Relaxed structures from a DFT study of the Ta-terminated rock-salt TaN(111) / fcc Al(111) junction

They can include metastable forms and reference structures, such as a clean host or a free molecule. Learned potentials proposed many of the starting structures, and made any amorphous part.

The stack (Al77N52Ta52), relaxed in r2SCAN under constraints:
181
Lattice="11.2539 0 0 -5.627 9.7462 0 0 0 34" pbc="T T F"
N 1.731 0.5 6.5
N 9.955 1.25 6.5
N 6.925 1.999 6.5
N 3.896 2.749 6.5
N 0.866 3.499 6.5
N -2.164 4.248 6.5
N 6.06 4.998 6.5
N 3.03 5.748 6.5
N 0 6.497 6.5
N -3.03 7.247 6.5
N 5.194 7.997 6.5
N 2.164 8.747 6.5
N -0.866 9.496 6.5
Ta 6.493 0.25 7.762
Ta 3.463 1 7.762
Ta 0.433 1.749 7.762
Ta 8.657 2.499 7.762
Ta 5.627 3.249 7.762
Ta 2.597 3.998 7.762
Ta -0.433 4.748 7.762
Ta 7.791 5.498 7.762
Ta 4.761 6.248 7.762
Ta 1.731 6.997 7.762
Ta -1.299 7.747 7.762
Ta -4.328 8.497 7.762
Ta 3.896 9.246 7.762
N 0 0 9.024
N 8.224 0.75 9.024
N 5.194 1.499 9.024
N 2.164 2.249 9.024
N -0.866 2.999 9.024
N 7.358 3.749 9.024
N 4.328 4.498 9.024
N 1.299 5.248 9.024
N -1.731 5.998 9.024
N 6.493 6.747 9.024
N 3.463 7.497 9.024
N 0.433 8.247 9.024
N -2.597 8.996 9.024
Ta 1.731 0.5 10.286
Ta 9.955 1.25 10.286
Ta 6.925 1.999 10.286
Ta 3.896 2.749 10.286
Ta 0.866 3.499 10.286
Ta -2.164 4.248 10.286
Ta 6.06 4.998 10.286
Ta 3.03 5.748 10.286
Ta 0 6.497 10.286
Ta -3.03 7.247 10.286
Ta 5.194 7.997 10.286
Ta 2.164 8.747 10.286
Ta -0.866 9.496 10.286
N 6.493 0.25 11.548
N 3.463 1 11.548
N 0.433 1.749 11.548
N 8.657 2.499 11.548
N 5.627 3.249 11.548
N 2.597 3.998 11.548
N -0.433 4.748 11.548
N 7.791 5.498 11.548
N 4.761 6.248 11.548
N 1.731 6.997 11.548
N -1.299 7.747 11.548
N -4.328 8.497 11.548
N 3.896 9.246 11.548
Ta 0 0 12.81
Ta 8.224 0.75 12.81
Ta 5.194 1.499 12.81
Ta 2.164 2.249 12.81
Ta -0.866 2.999 12.81
Ta 7.358 3.749 12.81
Ta 4.328 4.498 12.81
Ta 1.299 5.248 12.81
Ta -1.731 5.998 12.81
Ta 6.493 6.747 12.81
Ta 3.463 7.497 12.81
Ta 0.433 8.247 12.81
Ta -2.597 8.996 12.81
N 1.728 0.515 14.055
N 9.972 1.253 14.055
N 6.902 2.011 14.054
N 3.871 2.731 14.056
N 0.854 3.491 14.054
N -2.138 4.237 14.055
N 6.054 4.997 14.057
N 3.052 5.767 14.053
N -0.002 6.442 14.053
N -3.026 7.216 14.054
N 5.19 8.019 14.054
N 2.215 8.774 14.054
N -0.91 9.528 14.055
Ta 6.475 0.235 15.261
Ta 3.435 1.012 15.341
Ta 0.439 1.752 15.333
Ta 8.638 2.47 15.291
Ta 5.59 3.248 15.295
Ta 2.584 4.032 15.285
Ta -0.434 4.715 15.34
Ta 7.801 5.457 15.292
Ta 4.784 6.273 15.297
Ta 1.73 7.023 15.26
Ta -1.275 7.735 15.257
Ta -4.294 8.488 15.282
Ta 3.93 9.266 15.333
Al 8.126 0.703 17.49
Al 5.094 1.436 17.498
Al 2.127 2.396 17.513
Al -0.952 2.899 17.513
Al 7.228 3.576 17.484
Al 4.238 4.667 17.476
Al 1.299 5.398 17.492
Al -1.665 5.929 17.488
Al 6.67 6.705 17.473
Al 3.494 7.619 17.491
Al 0.442 8.26 17.49
Al -2.489 8.887 17.496
Al -5.449 9.724 17.512
Al 0.461 1.82 19.803
Al 0.419 6.678 19.829
Al 1.898 9.087 19.827
Al -0.927 9.179 19.813
Al 3.318 1.828 19.886
Al 8.956 1.842 19.863
Al 6.194 1.852 19.884
Al 1.871 4.198 19.87
Al -0.953 4.288 19.876
Al 3.251 6.597 19.915
Al -2.418 6.776 19.886
Al 4.658 9.097 19.883
Al -3.807 9.176 19.877
Al 4.721 4.228 20.003
Al 7.526 4.31 19.982
Al 6.048 6.7 20.009
Al 0.451 0.209 22.215
Al 3.283 0.192 22.212
Al 6.099 0.187 22.187
Al 8.893 0.2 22.212
Al -0.932 2.641 22.209
Al 1.865 2.621 22.214
Al 7.516 2.63 22.236
Al -2.327 5.095 22.247
Al 0.468 5.076 22.208
Al 3.26 5.057 22.247
Al -3.754 7.529 22.243
Al -0.938 7.52 22.189
Al 1.854 7.502 22.198
Al 4.695 2.607 22.251
Al 6.094 5.074 22.282
Al 4.652 7.517 22.258
Al 1.864 1.015 24.543
Al 4.678 1.015 24.543
Al 7.491 1.015 24.543
Al 10.305 1.015 24.543
Al 0.457 3.451 24.543
Al 3.271 3.451 24.543
Al 6.084 3.451 24.543
Al 8.898 3.451 24.543
Al -0.949 5.888 24.543
Al 1.864 5.888 24.543
Al 4.678 5.888 24.543
Al 7.491 5.888 24.543
Al -2.356 8.324 24.543
Al 0.457 8.324 24.543
Al 3.271 8.324 24.543
Al 6.084 8.324 24.543
Al 0.457 1.827 26.856
Al 3.271 1.827 26.856
Al 6.084 1.827 26.856
Al 8.898 1.827 26.856
Al -0.949 4.264 26.856
Al 1.864 4.264 26.856
Al 4.678 4.264 26.856
Al 7.491 4.264 26.856
Al -2.356 6.7 26.856
Al 0.457 6.7 26.856
Al 3.271 6.7 26.856
Al 6.084 6.7 26.856
Al -3.763 9.137 26.856
Al -0.949 9.137 26.856
Al 1.864 9.137 26.856
Al 4.678 9.137 26.856

The stack (Al77N52Ta52), relaxed in r2SCAN under constraints:
181
Lattice="11.2539 0 0 -5.627 9.7462 0 0 0 34" pbc="T T F"
N 1.731 0.5 6.5
N 9.955 1.25 6.5
N 6.925 1.999 6.5
N 3.896 2.749 6.5
N 0.866 3.499 6.5
N -2.164 4.248 6.5
N 6.06 4.998 6.5
N 3.03 5.748 6.5
N 0 6.497 6.5
N -3.03 7.247 6.5
N 5.194 7.997 6.5
N 2.164 8.747 6.5
N -0.866 9.496 6.5
Ta 6.493 0.25 7.762
Ta 3.463 1 7.762
Ta 0.433 1.749 7.762
Ta 8.657 2.499 7.762
Ta 5.627 3.249 7.762
Ta 2.597 3.998 7.762
Ta -0.433 4.748 7.762
Ta 7.791 5.498 7.762
Ta 4.761 6.248 7.762
Ta 1.731 6.997 7.762
Ta -1.299 7.747 7.762
Ta -4.328 8.497 7.762
Ta 3.896 9.246 7.762
N 0 0 9.024
N 8.224 0.75 9.024
N 5.194 1.499 9.024
N 2.164 2.249 9.024
N -0.866 2.999 9.024
N 7.358 3.749 9.024
N 4.328 4.498 9.024
N 1.299 5.248 9.024
N -1.731 5.998 9.024
N 6.493 6.747 9.024
N 3.463 7.497 9.024
N 0.433 8.247 9.024
N -2.597 8.996 9.024
Ta 1.731 0.5 10.286
Ta 9.955 1.25 10.286
Ta 6.925 1.999 10.286
Ta 3.896 2.749 10.286
Ta 0.866 3.499 10.286
Ta -2.164 4.248 10.286
Ta 6.06 4.998 10.286
Ta 3.03 5.748 10.286
Ta 0 6.497 10.286
Ta -3.03 7.247 10.286
Ta 5.194 7.997 10.286
Ta 2.164 8.747 10.286
Ta -0.866 9.496 10.286
N 6.493 0.25 11.548
N 3.463 1 11.548
N 0.433 1.749 11.548
N 8.657 2.499 11.548
N 5.627 3.249 11.548
N 2.597 3.998 11.548
N -0.433 4.748 11.548
N 7.791 5.498 11.548
N 4.761 6.248 11.548
N 1.731 6.997 11.548
N -1.299 7.747 11.548
N -4.328 8.497 11.548
N 3.896 9.246 11.548
Ta 0 0 12.81
Ta 8.224 0.75 12.81
Ta 5.194 1.499 12.81
Ta 2.164 2.249 12.81
Ta -0.866 2.999 12.81
Ta 7.358 3.749 12.81
Ta 4.328 4.498 12.81
Ta 1.299 5.248 12.81
Ta -1.731 5.998 12.81
Ta 6.493 6.747 12.81
Ta 3.463 7.497 12.81
Ta 0.433 8.247 12.81
Ta -2.597 8.996 12.81
N 1.72 0.47 14.056
N 9.961 1.264 14.053
N 6.957 2.029 14.054
N 3.868 2.783 14.056
N 0.845 3.509 14.056
N -2.152 4.251 14.055
N 6.05 4.996 14.053
N 3.007 5.733 14.055
N -0.016 6.493 14.053
N -3.007 7.229 14.056
N 5.203 7.988 14.055
N 2.18 8.772 14.052
N -0.854 9.465 14.054
Ta 6.501 0.28 15.276
Ta 3.473 0.994 15.253
Ta 0.46 1.744 15.298
Ta 8.69 2.506 15.321
Ta 5.612 3.235 15.289
Ta 2.56 4.005 15.323
Ta -0.439 4.764 15.33
Ta 7.776 5.468 15.302
Ta 4.733 6.232 15.286
Ta 1.719 7.031 15.275
Ta -1.3 7.739 15.328
Ta -4.312 8.455 15.3
Ta 3.928 9.254 15.288
Al 3.426 7.573 17.445
Al 8.357 0.803 17.485
Al 5.16 1.534 17.495
Al 2.205 2.154 17.499
Al -0.731 3.008 17.51
Al 7.314 3.647 17.495
Al 4.174 4.426 17.501
Al 1.207 5.438 17.507
Al -1.82 5.99 17.511
Al 6.384 6.536 17.492
Al 0.452 8.439 17.498
Al -2.514 8.984 17.497
Al -5.442 9.66 17.491
Al 4.979 0.023 19.816
Al 2.134 0.135 19.844
Al 3.653 2.534 19.816
Al 9.196 2.49 19.846
Al -0.609 4.919 19.812
Al 7.86 4.973 19.84
Al 0.766 2.541 19.873
Al 6.448 2.474 19.86
Al 2.26 4.931 19.907
Al 5.103 4.977 19.921
Al 0.786 7.295 19.903
Al -2.048 7.385 19.882
Al 2.157 9.731 19.927
Al 10.572 0.096 19.97
Al 3.619 7.359 20.027
Al 6.414 7.442 19.963
Al 0.793 0.892 22.224
Al 3.605 0.882 22.176
Al 6.395 0.874 22.21
Al 9.201 0.894 22.249
Al -0.629 3.317 22.209
Al 2.204 3.3 22.217
Al 5.016 3.304 22.203
Al 7.818 3.325 22.208
Al 0.784 5.731 22.225
Al -2.013 5.753 22.207
Al 6.44 5.759 22.24
Al -3.414 8.211 22.235
Al -0.621 8.191 22.208
Al 3.613 5.728 22.261
Al 2.172 8.18 22.259
Al 5.014 8.204 22.277
Al -0.625 1.695 24.543
Al 2.189 1.695 24.543
Al 5.002 1.695 24.543
Al 7.816 1.695 24.543
Al -2.031 4.132 24.543
Al 0.782 4.132 24.543
Al 3.596 4.132 24.543
Al 6.409 4.132 24.543
Al -3.438 6.568 24.543
Al -0.625 6.568 24.543
Al 2.189 6.568 24.543
Al 5.002 6.568 24.543
Al -4.845 9.005 24.543
Al -2.031 9.005 24.543
Al 0.782 9.005 24.543
Al 3.596 9.005 24.543
Al 2.189 0.071 26.856
Al 5.002 0.071 26.856
Al 7.816 0.071 26.856
Al 10.629 0.071 26.856
Al 0.782 2.507 26.856
Al 3.596 2.507 26.856
Al 6.409 2.507 26.856
Al 9.223 2.507 26.856
Al -0.625 4.944 26.856
Al 2.189 4.944 26.856
Al 5.002 4.944 26.856
Al 7.816 4.944 26.856
Al -2.031 7.38 26.856
Al 0.782 7.38 26.856
Al 3.596 7.38 26.856
Al 6.409 7.38 26.856

The stack (Al79N52Ta52), relaxed in r2SCAN under constraints:
183
Lattice="11.2539 0 0 -5.627 9.7462 0 0 0 34" pbc="T T F"
N 1.731 0.5 6.5
N 9.955 1.25 6.5
N 6.925 1.999 6.5
N 3.896 2.749 6.5
N 0.866 3.499 6.5
N -2.164 4.248 6.5
N 6.06 4.998 6.5
N 3.03 5.748 6.5
N 0 6.497 6.5
N -3.03 7.247 6.5
N 5.194 7.997 6.5
N 2.164 8.747 6.5
N -0.866 9.496 6.5
Ta 6.493 0.25 7.762
Ta 3.463 1 7.762
Ta 0.433 1.749 7.762
Ta 8.657 2.499 7.762
Ta 5.627 3.249 7.762
Ta 2.597 3.998 7.762
Ta -0.433 4.748 7.762
Ta 7.791 5.498 7.762
Ta 4.761 6.248 7.762
Ta 1.731 6.997 7.762
Ta -1.299 7.747 7.762
Ta -4.328 8.497 7.762
Ta 3.896 9.246 7.762
N 0 0 9.024
N 8.224 0.75 9.024
N 5.194 1.499 9.024
N 2.164 2.249 9.024
N -0.866 2.999 9.024
N 7.358 3.749 9.024
N 4.328 4.498 9.024
N 1.299 5.248 9.024
N -1.731 5.998 9.024
N 6.493 6.747 9.024
N 3.463 7.497 9.024
N 0.433 8.247 9.024
N -2.597 8.996 9.024
Ta 1.731 0.5 10.286
Ta 9.955 1.25 10.286
Ta 6.925 1.999 10.286
Ta 3.896 2.749 10.286
Ta 0.866 3.499 10.286
Ta -2.164 4.248 10.286
Ta 6.06 4.998 10.286
Ta 3.03 5.748 10.286
Ta 0 6.497 10.286
Ta -3.03 7.247 10.286
Ta 5.194 7.997 10.286
Ta 2.164 8.747 10.286
Ta -0.866 9.496 10.286
N 6.493 0.25 11.548
N 3.463 1 11.548
N 0.433 1.749 11.548
N 8.657 2.499 11.548
N 5.627 3.249 11.548
N 2.597 3.998 11.548
N -0.433 4.748 11.548
N 7.791 5.498 11.548
N 4.761 6.248 11.548
N 1.731 6.997 11.548
N -1.299 7.747 11.548
N -4.328 8.497 11.548
N 3.896 9.246 11.548
Ta 0 0 12.81
Ta 8.224 0.75 12.81
Ta 5.194 1.499 12.81
Ta 2.164 2.249 12.81
Ta -0.866 2.999 12.81
Ta 7.358 3.749 12.81
Ta 4.328 4.498 12.81
Ta 1.299 5.248 12.81
Ta -1.731 5.998 12.81
Ta 6.493 6.747 12.81
Ta 3.463 7.497 12.81
Ta 0.433 8.247 12.81
Ta -2.597 8.996 12.81
N -0.871 9.497 14.015
N 1.66 0.548 14.062
N 9.953 1.283 14.067
N 7.009 2.041 14.064
N 3.752 2.784 14.072
N 0.837 3.485 14.067
N -2.131 4.23 14.066
N 6.178 5.009 14.081
N 2.982 5.64 14.08
N -0.005 6.402 14.065
N -2.99 7.109 14.071
N 5.123 8.096 14.08
N 2.273 8.857 14.075
Ta 5.514 3.213 15.177
Ta 4.767 6.249 15.168
Ta 1.762 7.111 15.172
Ta -4.246 8.415 15.178
Ta 6.467 0.297 15.251
Ta 3.433 0.957 15.256
Ta -1.245 7.738 15.25
Ta 0.452 1.758 15.411
Ta 8.656 2.477 15.419
Ta -0.449 4.754 15.421
Ta 2.458 4.018 15.465
Ta 7.85 5.364 15.461
Ta 3.982 9.365 15.473
Al 4.978 1.512 17.457
Al 4.185 4.633 17.486
Al 6.466 6.545 17.488
Al 3.648 7.561 17.489
Al 0.556 8.423 17.453
Al -2.502 8.792 17.455
Al 7.681 0.982 17.593
Al 2.223 1.636 17.599
Al 6.668 3.76 17.557
Al 1.663 5.84 17.553
Al -1.247 6.352 17.597
Al 5.952 9.123 17.558
Al 10.182 1.479 17.687
Al 0.565 3.57 17.688
Al -2.068 3.941 17.69
Al 4.757 3.009 19.823
Al -3.675 7.847 19.82
Al 1.965 7.871 19.825
Al 3.377 0.543 19.867
Al 0.556 0.578 19.932
Al 6.152 0.55 19.869
Al 7.59 2.976 19.937
Al 0.525 5.429 19.933
Al 6.141 5.397 19.908
Al 3.345 5.479 19.906
Al -0.855 7.888 19.868
Al 4.814 7.859 19.908
Al 8.971 0.536 19.962
Al -0.858 2.993 19.994
Al 1.98 2.995 19.958
Al -2.279 5.45 19.962
Al 3.376 2.177 22.229
Al 6.165 2.171 22.23
Al 4.756 4.608 22.236
Al 6.191 7.05 22.241
Al -2.267 7.072 22.23
Al 0.542 7.075 22.226
Al 3.355 7.069 22.241
Al -3.658 9.489 22.227
Al -0.859 9.496 22.238
Al 1.94 9.486 22.231
Al 0.559 2.192 22.268
Al 8.99 2.169 22.275
Al -0.876 4.626 22.271
Al 1.939 4.636 22.256
Al 7.574 4.598 22.257
Al 4.79 9.496 22.258
Al 1.959 1.369 24.562
Al 4.772 1.369 24.562
Al 7.586 1.369 24.562
Al 10.399 1.369 24.562
Al 0.552 3.805 24.562
Al 3.366 3.805 24.562
Al 6.179 3.805 24.562
Al 8.993 3.805 24.562
Al -0.855 6.242 24.562
Al 1.959 6.242 24.562
Al 4.772 6.242 24.562
Al 7.586 6.242 24.562
Al -2.261 8.678 24.562
Al 0.552 8.678 24.562
Al 3.366 8.678 24.562
Al 6.179 8.678 24.562
Al 0.552 0.557 26.875
Al 3.366 0.557 26.875
Al 6.179 0.557 26.875
Al 8.993 0.557 26.875
Al -0.855 2.993 26.875
Al 1.959 2.993 26.875
Al 4.772 2.993 26.875
Al 7.586 2.993 26.875
Al -2.261 5.43 26.875
Al 0.552 5.43 26.875
Al 3.366 5.43 26.875
Al 6.179 5.43 26.875
Al -3.668 7.866 26.875
Al -0.855 7.866 26.875
Al 1.959 7.866 26.875
Al 4.772 7.866 26.875

The stack (Al78N52Ta52), relaxed in r2SCAN under constraints:
182
Lattice="11.2539 0 0 -5.627 9.7462 0 0 0 34" pbc="T T F"
N 1.731 0.5 6.5
N 9.955 1.25 6.5
N 6.925 1.999 6.5
N 3.896 2.749 6.5
N 0.866 3.499 6.5
N -2.164 4.248 6.5
N 6.06 4.998 6.5
N 3.03 5.748 6.5
N 0 6.497 6.5
N -3.03 7.247 6.5
N 5.194 7.997 6.5
N 2.164 8.747 6.5
N -0.866 9.496 6.5
Ta 6.493 0.25 7.762
Ta 3.463 1 7.762
Ta 0.433 1.749 7.762
Ta 8.657 2.499 7.762
Ta 5.627 3.249 7.762
Ta 2.597 3.998 7.762
Ta -0.433 4.748 7.762
Ta 7.791 5.498 7.762
Ta 4.761 6.248 7.762
Ta 1.731 6.997 7.762
Ta -1.299 7.747 7.762
Ta -4.328 8.497 7.762
Ta 3.896 9.246 7.762
N 0 0 9.024
N 8.224 0.75 9.024
N 5.194 1.499 9.024
N 2.164 2.249 9.024
N -0.866 2.999 9.024
N 7.358 3.749 9.024
N 4.328 4.498 9.024
N 1.299 5.248 9.024
N -1.731 5.998 9.024
N 6.493 6.747 9.024
N 3.463 7.497 9.024
N 0.433 8.247 9.024
N -2.597 8.996 9.024
Ta 1.731 0.5 10.286
Ta 9.955 1.25 10.286
Ta 6.925 1.999 10.286
Ta 3.896 2.749 10.286
Ta 0.866 3.499 10.286
Ta -2.164 4.248 10.286
Ta 6.06 4.998 10.286
Ta 3.03 5.748 10.286
Ta 0 6.497 10.286
Ta -3.03 7.247 10.286
Ta 5.194 7.997 10.286
Ta 2.164 8.747 10.286
Ta -0.866 9.496 10.286
N 6.493 0.25 11.548
N 3.463 1 11.548
N 0.433 1.749 11.548
N 8.657 2.499 11.548
N 5.627 3.249 11.548
N 2.597 3.998 11.548
N -0.433 4.748 11.548
N 7.791 5.498 11.548
N 4.761 6.248 11.548
N 1.731 6.997 11.548
N -1.299 7.747 11.548
N -4.328 8.497 11.548
N 3.896 9.246 11.548
Ta 0 0 12.81
Ta 8.224 0.75 12.81
Ta 5.194 1.499 12.81
Ta 2.164 2.249 12.81
Ta -0.866 2.999 12.81
Ta 7.358 3.749 12.81
Ta 4.328 4.498 12.81
Ta 1.299 5.248 12.81
Ta -1.731 5.998 12.81
Ta 6.493 6.747 12.81
Ta 3.463 7.497 12.81
Ta 0.433 8.247 12.81
Ta -2.597 8.996 12.81
N 1.799 0.498 14.031
N 3.839 2.736 14.036
N -0.874 9.58 14.031
N 9.863 1.307 14.069
N 6.992 2.029 14.055
N 0.769 3.524 14.063
N -2.166 4.238 14.068
N 6.123 5.06 14.065
N 3.124 5.764 14.079
N -0.05 6.361 14.078
N -3.02 7.15 14.066
N 5.159 7.911 14.085
N 2.207 8.793 14.06
Ta 0.445 1.686 15.215
Ta 5.575 3.242 15.19
Ta 2.497 4.011 15.248
Ta 1.717 7.008 15.176
Ta -1.259 7.816 15.181
Ta -4.301 8.454 15.22
Ta 6.524 0.301 15.275
Ta 3.466 1.029 15.342
Ta 3.959 9.249 15.307
Ta 8.66 2.511 15.438
Ta 7.822 5.466 15.437
Ta 4.812 6.164 15.436
Ta -0.506 4.724 15.462
Al 0.618 8.363 17.431
Al 8.093 0.642 17.515
Al 5.172 1.627 17.463
Al 2.071 2.188 17.461
Al 3.846 4.534 17.542
Al 1.29 5.353 17.474
Al -1.311 6.521 17.549
Al 3.406 7.509 17.504
Al -2.492 9.081 17.465
Al 5.72 9.378 17.491
Al -0.794 2.132 17.584
Al 6.431 4.229 17.578
Al 6.85 6.912 17.56
Al -2.266 4.187 17.714
Al 0.61 1.068 19.808
Al 3.405 1.058 19.805
Al 1.987 3.541 19.827
Al 4.803 3.467 19.837
Al -3.658 8.362 19.845
Al -0.842 8.372 19.802
Al 2.006 8.398 19.819
Al 6.238 1.041 19.867
Al -0.8 3.504 19.942
Al 0.535 5.977 19.941
Al 3.331 5.958 19.865
Al 4.809 8.329 19.871
Al 9.072 1.058 19.953
Al 7.597 3.461 19.954
Al -2.284 5.925 19.955
Al 6.154 5.897 19.95
Al 1.989 0.25 22.193
Al 7.618 0.24 22.221
Al 10.459 0.245 22.224
Al 4.789 0.252 22.184
Al 0.596 2.682 22.21
Al 3.384 2.683 22.186
Al 6.19 2.664 22.233
Al 9.033 2.687 22.244
Al -0.851 5.132 22.245
Al 1.969 5.123 22.209
Al 4.774 5.091 22.232
Al 7.593 5.103 22.242
Al -2.254 7.575 22.212
Al 0.56 7.585 22.22
Al 3.381 7.555 22.225
Al 6.207 7.555 22.216
Al -0.828 1.868 24.536
Al 1.985 1.868 24.536
Al 4.799 1.868 24.536
Al 7.612 1.868 24.536
Al -2.235 4.304 24.536
Al 0.578 4.304 24.536
Al 3.392 4.304 24.536
Al 6.205 4.304 24.536
Al -3.642 6.741 24.536
Al -0.828 6.741 24.536
Al 1.985 6.741 24.536
Al 4.799 6.741 24.536
Al -5.048 9.177 24.536
Al -2.235 9.177 24.536
Al 0.578 9.177 24.536
Al 3.392 9.177 24.536
Al 0.578 1.055 26.849
Al 3.392 1.055 26.849
Al 6.205 1.055 26.849
Al 9.019 1.055 26.849
Al -0.828 3.492 26.849
Al 1.985 3.492 26.849
Al 4.799 3.492 26.849
Al 7.612 3.492 26.849
Al -2.235 5.928 26.849
Al 0.578 5.928 26.849
Al 3.392 5.928 26.849
Al 6.205 5.928 26.849
Al -3.642 8.365 26.849
Al -0.828 8.365 26.849
Al 1.985 8.365 26.849
Al 4.799 8.365 26.849

The stack (Al78N52Ta52), relaxed in r2SCAN under constraints:
182
Lattice="11.2539 0 0 -5.627 9.7462 0 0 0 34" pbc="T T F"
N 1.731 0.5 6.5
N 9.955 1.25 6.5
N 6.925 1.999 6.5
N 3.896 2.749 6.5
N 0.866 3.499 6.5
N -2.164 4.248 6.5
N 6.06 4.998 6.5
N 3.03 5.748 6.5
N 0 6.497 6.5
N -3.03 7.247 6.5
N 5.194 7.997 6.5
N 2.164 8.747 6.5
N -0.866 9.496 6.5
Ta 6.493 0.25 7.762
Ta 3.463 1 7.762
Ta 0.433 1.749 7.762
Ta 8.657 2.499 7.762
Ta 5.627 3.249 7.762
Ta 2.597 3.998 7.762
Ta -0.433 4.748 7.762
Ta 7.791 5.498 7.762
Ta 4.761 6.248 7.762
Ta 1.731 6.997 7.762
Ta -1.299 7.747 7.762
Ta -4.328 8.497 7.762
Ta 3.896 9.246 7.762
N 0 0 9.024
N 8.224 0.75 9.024
N 5.194 1.499 9.024
N 2.164 2.249 9.024
N -0.866 2.999 9.024
N 7.358 3.749 9.024
N 4.328 4.498 9.024
N 1.299 5.248 9.024
N -1.731 5.998 9.024
N 6.493 6.747 9.024
N 3.463 7.497 9.024
N 0.433 8.247 9.024
N -2.597 8.996 9.024
Ta 1.731 0.5 10.286
Ta 9.955 1.25 10.286
Ta 6.925 1.999 10.286
Ta 3.896 2.749 10.286
Ta 0.866 3.499 10.286
Ta -2.164 4.248 10.286
Ta 6.06 4.998 10.286
Ta 3.03 5.748 10.286
Ta 0 6.497 10.286
Ta -3.03 7.247 10.286
Ta 5.194 7.997 10.286
Ta 2.164 8.747 10.286
Ta -0.866 9.496 10.286
N 6.493 0.25 11.548
N 3.463 1 11.548
N 0.433 1.749 11.548
N 8.657 2.499 11.548
N 5.627 3.249 11.548
N 2.597 3.998 11.548
N -0.433 4.748 11.548
N 7.791 5.498 11.548
N 4.761 6.248 11.548
N 1.731 6.997 11.548
N -1.299 7.747 11.548
N -4.328 8.497 11.548
N 3.896 9.246 11.548
Ta 0 0 12.81
Ta 8.224 0.75 12.81
Ta 5.194 1.499 12.81
Ta 2.164 2.249 12.81
Ta -0.866 2.999 12.81
Ta 7.358 3.749 12.81
Ta 4.328 4.498 12.81
Ta 1.299 5.248 12.81
Ta -1.731 5.998 12.81
Ta 6.493 6.747 12.81
Ta 3.463 7.497 12.81
Ta 0.433 8.247 12.81
Ta -2.597 8.996 12.81
N 1.688 0.51 14.045
N 9.93 1.207 14.043
N 6.975 2.004 14.044
N 6.076 4.953 14.043
N 0.025 6.534 14.042
N 2.147 8.788 14.043
N -0.841 9.452 14.05
N 3.82 2.827 14.094
N 0.972 3.521 14.095
N -2.214 4.247 14.05
N 2.996 5.645 14.092
N -3.029 7.248 14.057
N 5.216 8.046 14.051
Ta 3.46 0.976 15.227
Ta -0.444 4.762 15.224
Ta 4.781 6.252 15.217
Ta 6.482 0.281 15.305
Ta 0.387 1.771 15.279
Ta 8.696 2.494 15.313
Ta 5.627 3.196 15.277
Ta 7.763 5.501 15.304
Ta 1.77 7.023 15.275
Ta -1.292 7.717 15.309
Ta -4.305 8.518 15.306
Ta 3.876 9.218 15.315
Ta 2.599 4 15.532
Al 8.224 0.749 17.521
Al 5.042 1.457 17.474
Al 1.958 1.607 17.511
Al -0.818 3.161 17.478
Al 7.526 3.667 17.506
Al 4.978 4.64 17.505
Al 0.845 5.748 17.511
Al -1.884 6.029 17.502
Al 6.596 6.854 17.498
Al 3.575 7.368 17.473
Al 0.426 8.437 17.504
Al -2.549 8.849 17.503
Al 5.475 9.623 17.51
Al 2.591 3.999 18.193
Al -3.026 7.252 19.826
Al 8.213 2.353 19.9
Al -1.647 4.737 19.872
Al 6.777 4.853 19.852
Al -0.223 7.19 19.851
Al 5.358 7.311 19.866
Al -4.377 9.705 19.852
Al -1.541 9.703 19.873
Al 1.222 9.679 19.896
Al 3.992 9.71 19.899
Al -0.204 2.351 19.955
Al 5.434 2.399 19.953
Al 2.572 7.249 19.955
Al 2.612 2.306 20.119
Al 1.126 4.837 20.119
Al 4.062 4.857 20.116
Al -3.024 5.625 22.223
Al -4.432 8.053 22.222
Al -1.624 8.058 22.227
Al -0.212 0.727 22.271
Al 2.604 0.701 22.318
Al 5.419 0.748 22.262
Al 8.226 0.751 22.263
Al -1.626 3.185 22.263
Al 1.176 3.173 22.332
Al 4.025 3.185 22.334
Al 6.837 3.2 22.268
Al -0.259 5.644 22.316
Al 2.593 5.644 22.332
Al 5.454 5.649 22.315
Al 1.172 8.07 22.268
Al 4.009 8.066 22.265
Al 1.188 1.565 24.598
Al 4.002 1.565 24.598
Al 6.815 1.565 24.598
Al 9.629 1.565 24.598
Al -0.218 4.002 24.598
Al 2.595 4.002 24.598
Al 5.409 4.002 24.598
Al 8.222 4.002 24.598
Al -1.625 6.439 24.598
Al 1.188 6.439 24.598
Al 4.002 6.439 24.598
Al 6.815 6.439 24.598
Al -3.032 8.875 24.598
Al -0.218 8.875 24.598
Al 2.595 8.875 24.598
Al 5.409 8.875 24.598
Al -0.218 2.378 26.911
Al 2.595 2.378 26.911
Al 5.409 2.378 26.911
Al 8.222 2.378 26.911
Al -1.625 4.814 26.911
Al 1.188 4.814 26.911
Al 4.002 4.814 26.911
Al 6.815 4.814 26.911
Al -3.032 7.251 26.911
Al -0.218 7.251 26.911
Al 2.595 7.251 26.911
Al 5.409 7.251 26.911
Al -4.439 9.687 26.911
Al -1.625 9.687 26.911
Al 1.188 9.687 26.911
Al 4.002 9.687 26.911
